{"formula": "regular Si-O bond near the interface of SiO₂-covered Si₀.₅Ge₀.₅(001) strained to the Si lattice constant", "case": "0.6 Å into the Si0.5Ge0.5 from interface 1, total charge 0, reaction: Si-O + HF → Si-F + H-O", "xc": "DFT (r2SCAN)", "remark": "one path at one site in one model; only H's modes are counted, with one too many at the saddle; not checked against measurements", "forward-barrier shift from zero-point motion with hydrogen [eV]": -0.045, "ZPE correction to E_a,fwd with D in place of H [eV]": -0.032, "zero-point shift of the backward barrier, protium [eV]": -0.058, "zero-point energy correction to the reverse barrier for deuterium [eV]": -0.041, "zero-point energy of the products minus that of the reactants, with hydrogen [eV]": 0.014, "change in reaction energy due to zero-point energy, deuterated [eV]": 0.010}